DFT results

According to r²SCAN, an O atom (bonded to 2 Ga and 1 Zn; 2.74 Å from the defect) at interstitial H (charge -1; as a hydroxyl; nearest metals Ga at 2.2 Å, Ga at 2.5 Å, Ga at 2.7 Å, Zn at 2.8 Å and In at 3.0 Å) in InGaZnO4 (amorphous) (remark: not checked against measurements; a learned potential made the glass; metals trap two of the electrons, and in HSE06 such forms are almost never as stable as charge +1; includes a lasting rearrangement of the glass; without the cell's charged background, about 0.2 eV higher per unit of positive charge; with the core hole its sign may differ) has an initial-state O 1s core-level binding energy shift relative to the O average in the defect-free film of -0.39 eV and an initial-state ΔBE(O 1s) vs. the same atom without the defect of -0.24 eV.